DFT results

crystal	symmetry	functional	remark	mean electron mass [electron masses]
YTiBr2Cl4	P1	HSE06+D3(BJ)	doubtful	2.41
Zr2S3Se	P-3m1, No. 164	rVV10	-	0.49